Calculated properties

crystal & system & method & remark & result \\
\hline
a 6-atom Ti cluster on a free monolayer of MoS2, with one top S in 16 missing & lowest form found, unreacted with the surface & DFT-PBEsol & the same calculation in r2SCAN+rVV10 missed its lab check; each separated part has a vacancy of its own; rests on an intact structure that is metastable against reacting with the surface; the flat form isn't level & −E_form per atom of the adsorbed cluster, relative to isolated adatoms (positive = stable) -1.12 eV; binding energy of one atom to the rest of the adsorbed cluster, relative to an isolated adatom (positive if bound) -1.04 eV; fragmentation energy into adsorbed clusters of 4 and 2 atoms 0.01 eV; fragmentation energy into adsorbed clusters of 3 and 3 atoms 1.03 eV \\
Mo cluster with 2 atoms on Cu(100) & lowest total energy among the structures sampled, no cluster-surface reaction & DFT-PBEsol & the same calculation in r2SCAN+rVV10 missed its lab check & −E_form per atom of the adsorbed cluster, relative to isolated adatoms (positive = stable) 1.68 eV; binding energy of one atom to the rest of the adsorbed cluster, relative to an isolated adatom (positive if bound) 3.37 eV; energy per atom relative to the bulk metal 2.28 eV; binding energy per atom relative to free atoms (positive = bound) 4.84 eV \\
supported cluster of 2 nickel atoms on bare β-Si3N4(0001) & lowest total energy among the structures sampled, no cluster-surface reaction & rev-vdW-DF2 & the same calculation in r2SCAN+rVV10 missed its lab check; the surface is metastable, as it has a lower form & −E_form per atom of the adsorbed cluster, relative to isolated adatoms (positive = stable) 0.04 eV; binding energy of one atom to the rest of the adsorbed cluster, relative to an isolated adatom (positive if bound) 0.08 eV; energy per atom relative to the bulk metal 0.30 eV \\
Mo 2-atom cluster on α-cristobalite SiO2(101) with 4.9 F per square nanometre & lowest total energy among the structures sampled, no cluster-surface reaction & rev-vdW-DF2 & the same calculation in r2SCAN+rVV10 missed its lab check; rests on an intact structure that is metastable against reacting with the surface; a cluster changed between flat and heaped in this method & −E_form per atom of the adsorbed cluster, relative to isolated adatoms (positive = stable) 2.19 eV; binding energy of one atom to the rest of the adsorbed cluster, relative to an isolated adatom (positive if bound) 4.37 eV \\
Mo_3/(2×2)-O/Ru(0001) (θ_O = 0.25 ML, O at hcp sites) & lowest total energy among the structures sampled, no cluster-surface reaction & DFT-PBEsol & the same calculation in r2SCAN+rVV10 missed its lab check; rests on an intact structure that is metastable against reacting with the surface & −E_form per atom of the adsorbed cluster, relative to isolated adatoms (positive = stable) 0.73 eV; binding energy of one atom to the rest of the adsorbed cluster, relative to an isolated adatom (positive if bound) 1.23 eV; energy per atom relative to the bulk metal 1.61 eV; binding energy per atom relative to free atoms (positive = bound) 5.51 eV \\
supported cluster of 2 copper atoms on bare β-Mo2N(001) & lowest total energy among the structures sampled, no cluster-surface reaction & r2SCAN+rVV10 & this method missed its lab check; the slab's magnetism may be an artefact & −E_form per atom of the adsorbed cluster, relative to isolated adatoms (positive = stable) -0.19 eV; binding energy of one atom to the rest of the adsorbed cluster, relative to an isolated adatom (positive if bound) -0.39 eV; energy per atom relative to the bulk metal 0.79 eV; binding energy per atom relative to free atoms (positive = bound) 3.34 eV \\
a 5-atom Ir cluster on Si(111), with one CH3 on each top Si atom & lowest form found, unreacted with the surface & DFT-PBEsol & the same calculation in r2SCAN+rVV10 missed its lab check; may include a change of the surface itself; an atom lies within the surface; includes the cost of raising sunken adatoms to the surface; rests on an intact structure that is metastable against reacting with the surface & −E_form per atom of the adsorbed cluster, relative to isolated adatoms (positive = stable) -0.14 eV; binding energy of one atom to the rest of the adsorbed cluster, relative to an isolated adatom (positive if bound) 0.82 eV \\
W_4 cluster on the clean TiN(100) surface & lowest total energy among the structures sampled, no cluster-surface reaction & RPBE & the same calculation in r2SCAN+rVV10 missed its lab check & −E_form per atom of the adsorbed cluster, relative to isolated adatoms (positive = stable) 2.34 eV; binding energy of one atom to the rest of the adsorbed cluster, relative to an isolated adatom (positive if bound) 4.08 eV; energy per atom relative to the bulk metal 2.54 eV; binding energy per atom relative to free atoms (positive = bound) 5.12 eV; fragmentation energy into adsorbed clusters of 2 and 2 atoms 3.66 eV \\
supported Au_4 cluster on a single layer of WS2 & lowest total energy among the structures sampled, no cluster-surface reaction & DFT-PBEsol & the same calculation in r2SCAN+rVV10 missed its lab check & −E_form per atom of the adsorbed cluster, relative to isolated adatoms (positive = stable) 1.39 eV; binding energy of one atom to the rest of the adsorbed cluster, relative to an isolated adatom (positive if bound) 2.19 eV; energy per atom relative to the bulk metal 1.43 eV; binding energy per atom relative to free atoms (positive = bound) 2.30 eV; fragmentation energy into adsorbed clusters of 2 and 2 atoms 1.24 eV \\
4-atom Cu cluster on the unpassivated (001) surface of β-Mo2N-type tetragonal W2N & lowest total energy among the structures sampled, no cluster-surface reaction & DFT-PBEsol & the same calculation in r2SCAN+rVV10 missed its lab check; the surface is metastable, as it has a lower form & −E_form per atom of the adsorbed cluster, relative to isolated adatoms (positive = stable) 0.00 eV; binding energy of one atom to the rest of the adsorbed cluster, relative to an isolated adatom (positive if bound) 0.21 eV; energy per atom relative to the bulk metal 0.16 eV; binding energy per atom relative to free atoms (positive = bound) 3.91 eV; fragmentation energy into adsorbed clusters of 2 and 2 atoms 1.33 eV \\
3-atom rhodium cluster supported on fluorinated α-Al2O3(0001) at a bridging fluorine coverage of 15.3 nm⁻² & lowest total energy among the structures sampled, no cluster-surface reaction & DFT-PBEsol & the same calculation in r2SCAN+rVV10 missed its lab check & −E_form per atom of the adsorbed cluster, relative to isolated adatoms (positive = stable) 2.65 eV; binding energy of one atom to the rest of the adsorbed cluster, relative to an isolated adatom (positive if bound) 4.03 eV; energy per atom relative to the bulk metal 4.01 eV; binding energy per atom relative to free atoms (positive = bound) 2.67 eV \\
a 4-atom Rh cluster on bare rutile TiO2(110) & lowest form found, unreacted with the surface & DFT-PBEsol & the same calculation in r2SCAN+rVV10 missed its lab check; depends on the slab's thickness & −E_form per atom of the adsorbed cluster, relative to isolated adatoms (positive = stable) 1.18 eV; binding energy of one atom to the rest of the adsorbed cluster, relative to an isolated adatom (positive if bound) 2.07 eV; energy per atom relative to the bulk metal 2.30 eV; binding energy per atom relative to free atoms (positive = bound) 4.37 eV; fragmentation energy into adsorbed clusters of 2 and 2 atoms 1.41 eV \\